{"compound": "low-density amorphous InGaZnO4 (5.53 g/cm³)", "system": "Ga atom (bonded to 4 O at 1.76 to 1.90 Å), pristine structure from quench run 5", "method": "r²SCAN", "remark": "such values missed their lab check; a learned potential made the glass", "quadrupole coupling C_Q of ⁷¹Ga [MHz]": -26.6, "field-gradient asymmetry η": 0.16}
{"compound": "amorphous 2:2:1 indium-gallium-zinc oxide", "system": "Ga atom (bonded to 4 O; 3.17 Å from the defect) at interstitial H (charge -1; as H on metal; nearest metals Ga at 1.7 Å, Zn at 1.8 Å, Zn at 2.7 Å, Ga at 3.0 Å and Ga at 3.1 Å)", "method": "r²SCAN", "remark": "such values missed their lab check; a learned potential made the glass; usually not the lowest form at this charge", "quadrupole coupling C_Q of ⁷¹Ga [MHz]": -14.8, "field-gradient asymmetry η": 0.60}
{"compound": "a-InGaO (In:Ga = 1:1)", "system": "Ga atom (bonded to 4 O; to 5 O without the defect; 2.72 Å from the defect) at an O vacancy (charge 0; the missing O was bonded to 1 In and 3 Ga; nearest metals In at 1.5 Å, Ga at 1.6 Å, Ga at 2.7 Å, Ga at 2.7 Å and Ga at 3.1 Å)", "method": "r²SCAN", "remark": "such values missed their lab check; a learned potential made the glass; includes a lasting rearrangement of the glass; the sign means little, as η is near 1", "quadrupole coupling C_Q of ⁷¹Ga [MHz]": 15.2, "field-gradient asymmetry η": 0.98}
{"compound": "a-GaZnO (Ga:Zn = 2:1)", "system": "Ga atom (bonded to 5 O; 3.18 Å from the defect) at an O vacancy (charge 0; the missing O was bonded to 2 Ga and 1 Zn; nearest metals Ga at 1.5 Å, Ga at 1.7 Å, Zn at 2.2 Å, Ga at 3.2 Å and Ga at 3.3 Å)", "method": "HSE06 on r2SCAN geometries", "remark": "such values missed their lab check; a learned potential made the glass", "quadrupole coupling C_Q of ⁷¹Ga [MHz]": 14.3}